DFT results

| crystal | space group | theory | result |
|---|---|---|---|
| C11H12O3 | P21, no. 4 | r2SCAN + spin-orbit coupling | VB spin splitting 1 meV; conduction-band spin splitting 0.00 meV |
| GaAsSeS3 | P1, no. 1 | r2SCAN + spin-orbit coupling | VB spin splitting 4 meV; valence-band spin-splitting constant 0.08 eV Å; conduction-band spin splitting 0.00 meV; conduction-band spin-splitting coefficient α 0.08 eV Å |